## Cr6ZrGe6 (space group P6/mmm)
DFT-PBEsol results
average DOS within approximately ±0.4 eV of the Fermi level: 0.844 states/eV per atom

## Sn2Rh (space group I4/mcm), +2% equibiaxial strain in (110), other strain components zero
DFT-r2SCAN results
average nearest-neighbor distance: 2.832 Å
min. Sn–1NN distance: 2.823 Å
longest Sn–X distance (X = first-shell neighbor): 3.613 Å

## Ru3AgCo3 (space group I4mm)
PET-OMat-S (machine-learned potential) results
VRH shear modulus G: 85.98 GPa
VRH Young's modulus: 222.8 GPa
elastic stiffness c11: 326.3 GPa
elastic stiffness c12: 80.56 GPa
elastic stiffness c13: 149.1 GPa
elastic stiffness c33: 229.4 GPa

## CsRbZnH4 (space group Cmcm)
PET-OMat-S (machine-learned potential) results
VRH shear modulus G: 9.27 GPa
VRH Young's modulus: 21.98 GPa
ν_VRH: 0.186
longitudinal sound velocity v_l (polycrystalline): 2.534 km/s
polycrystalline shear wave velocity: 1.574 km/s
Debye temperature from elastic constants: 196.2 K

## NbHf3C2N2 (space group R3m), in the Ti3NbC2N2 lattice
DFT-r2SCAN results
average nearest-neighbor distance: 2.146 Å
⟨d_NN⟩ (Hf site, 6-fold coordination): 2.169 Å

## Al2GaIn5N4Sb4 (space group Pm)
DFT-r2SCAN results
⟨d_NN⟩ (Sb site, 4-fold coordination): 2.682 Å

## GaAl3PSb3 (space group R3m)
PET-OMAD-S (machine-learned potential) results
incompressibility: 54 GPa

## Ga2In2GeO8 (space group C2/m), (001) biaxial strain, ε = -3%
DFT-r2SCAN results
lattice parameter along the a axis: 12.57 Å
b-axis length: 3.058 Å
lattice parameter c: 9.910 Å
D_calc: 6.028 g/cm3
average nearest-neighbor distance: 1.873 Å
min. Ga–1NN distance: 1.829 Å